Computed values

## zinc-blende AlP [F-43m], interstitial Si, charge +2
DFT (r2SCAN) results
remark: rough, as an atom is too loosely held to be harmonic
Si self-force constant (same in all directions): 5.6 eV/Å²

## bixbyite indium(III) oxide [Ia-3, #206], substitutional silicon on the indium site (SiIn), S6-symmetric In site, charge +1
hybrid DFT (HSE06) results
on-site force constant of Si along the softest direction: 16.6 eV/Å²
on-site force constant of Si along the intermediate principal axis: 19.6 eV/Å²
on-site force constant of Si along the stiffest direction: 19.6 eV/Å²

## GaN (gallium nitride), substitutional silicon on the nitrogen site (SiN), charge -1
hybrid DFT (HSE06) results
on-site force constant of Si along the softest direction: 23.1 eV/Å²
on-site force constant of Si along the intermediate principal axis: 23.1 eV/Å²
on-site force constant of Si along the stiffest direction: 23.9 eV/Å²

## AlSb (aluminum antimonide), substitutional silicon on the aluminum site (SiAl), charge +1
DFT (r2SCAN) results
Si self-force constant (same in all directions): 9.7 eV/Å²

## ZnInGaO4 [R3m], Si on In's site, ordered model, charge +1
hybrid DFT (HSE06) results
remark: its small supercell probably lowers the symmetry
on-site force constant of Si along the softest direction: 17.0 eV/Å²
on-site force constant of Si along the intermediate principal axis: 20.5 eV/Å²
on-site force constant of Si along the stiffest direction: 20.5 eV/Å²

## argutite (germania), substitutional silicon on the germanium site (SiGe), neutral
DFT (PBEsol) results
on-site force constant of Si along the softest direction: 16.4 eV/Å²
on-site force constant of Si along the intermediate principal axis: 23.1 eV/Å²
on-site force constant of Si along the stiffest direction: 31.6 eV/Å²

## zinc-blende BP [F-43m], Si on P's site, charge -1
DFT (r2SCAN) results
Si self-force constant (same in all directions): 21.5 eV/Å²

## zinc blende boron arsenide, substitutional silicon on the arsenic site (SiAs), charge -1
DFT (r2SCAN) results
Si self-force constant (same in all directions): 20.0 eV/Å²

## AlN (aluminum nitride), silicon at an interstitial site (Si_i), charge +4
hybrid DFT (HSE06) results
remark: rough, as an atom is too loosely held to be harmonic
on-site force constant of Si along the softest direction: 18.8 eV/Å²
on-site force constant of Si along the intermediate principal axis: 26.1 eV/Å²
on-site force constant of Si along the stiffest direction: 53.3 eV/Å²